Simulation summary

Ta3Al2 in P4/mbm; HISS+SOC; density of states within about 0.2 eV of the Fermi level: 0.247 states/eV per atom
La3Fe2N3P2 in #139; GGA-PBEsol; density of states within about 0.2 eV of the Fermi level: 0.423 states/eV per atom; shear modulus (Hill average): 95.19 GPa; Young's modulus (Hill average): 240.5 GPa; elastic constant C11: 283.3 GPa; elastic constant C12: 116.0 GPa; elastic constant C13: 95.61 GPa
Ti2Ge in I4/mmm, (001) surface, 14.3 Å film; TM; density of states within about 0.2 eV of the Fermi level: 1.136 states/eV per atom
Y-Rh-Ga-Sn compound Y3RhGa3Sn2, thin (10-10)-oriented layer, about 12 Å thick (on the ordered crystal's own axes), with Pb for the outermost Sn; SG4; density of states within about 0.2 eV of the Fermi level: 0.550 states/eV per atom
AgSn2Bi in Cmcm, (001) surface, 12.8 Å film; LDA (remark: doubtful); density of states within about 0.2 eV of the Fermi level: 0.558 states/eV per atom
Sc-Hf-In compound Sc2HfIn in #123; HSE06; density of states within about 0.2 eV of the Fermi level: 0.735 states/eV per atom; mean Fermi velocity: 4.005 10⁵ m/s
Ta-Rh compound TaRh in #51, (100) slab, 13.6 Å film; r2SCAN+rVV10; density of states within about 0.2 eV of the Fermi level: 0.622 states/eV per atom
Ta2Nb2Ru in I4/mmm, (110) surface, 4.5 Å film; vdW-DF3-opt1; density of states within about 0.2 eV of the Fermi level: 1.292 states/eV per atom